Zn(C2H5)2_ads on molybdenum (110) by rev-vdW-DF2 (remark: some starts fell apart, so it may be short-lived) -> shortest bond from adsorbate Zn to surface Mo 2.62 Å, shortest bond from adsorbate C to surface Mo 2.32 Å, shortest bond from adsorbate H to surface Mo 2.13 Å, longest Zn-C bond length within the adsorbate 2.41 Å, C-C bond length within the adsorbate 1.53 Å